{"formula": "AuInCl₆", "sg": "C2", "case": "(001) facet", "xc": "r2SCAN+rVV10", "surface energy [J/m²]": 0.09}